Computed values

V_O–H complex near the SiO₂/4H-SiC(112̄0) interface, 0.6 Å from interface 1 on the amorphous SiO₂ side by r2SCAN meta-GGA (remark: one site in one model; the passivant doesn't stay bonded at the defect; involves a charge that breaks a bond of the interface's own; not checked against measurements) → binding energy (positive if bound) relative to interstitial H 2.1 Å into the amorphous SiO2 (Fermi level at mid-gap of 4H-SiC) -0.30 eV, binding energy (positive if bound) relative to interstitial H 2.1 Å into the amorphous SiO2 (Fermi level at the CBM of 4H-SiC) 0.05 eV